First-principles data

formula & system & theory & remark & out-of-plane component of the cation–anion relative polar displacement for cation layer 13 [Å] & out-of-plane component of the cation–anion relative polar displacement for cation layer 14 [Å] & out-of-plane component of the cation–anion relative polar displacement for cation layer 15 [Å] & out-of-plane component of the cation–anion relative polar displacement for cation layer 16 [Å] & out-of-plane component of the cation–anion relative polar displacement for cation layer 17 [Å] \\
\hline
a shorted capacitor of tetragonal (P4mm) PbZr0.5Ti0.5O3 (001) between TiC(001) electrodes & 17 cation planes thick, ending in (Zr,Ti)O2, ordered alloy, rock-salt TiC strained to fit the film, abrupt single-domain model, planes counted from the interface that the polarization points away from & r2SCAN+rVV10 & not checked against measurements; the electrode is strained by up to 7.7% & 0.32 & 0.43 & 0.31 & 0.47 & 0.19 \\